Calculated properties

MgCo3MnO8 [C2], at 600 K by r²SCAN+U -> frequency below which heat is carried in 100 nm grains (50%) 141 cm-1, frequency below which heat is carried in 100 nm grains (90%) 345 cm-1